First-principles data

rev-vdW-DF2 predicts that the (010) surface of Ta3W2Mo2 (P-1) (11.9 Å film) (remark: doubtful: it includes the strain energy of another functional's geometry) has a surface formation energy of 3.49 J m-2. GGA-PBEsol predicts that a Sn4PdIr2(10-11) slab (R-3m, no. 166) (7.2 Å slab) has a surface formation energy of 1.00 J m-2.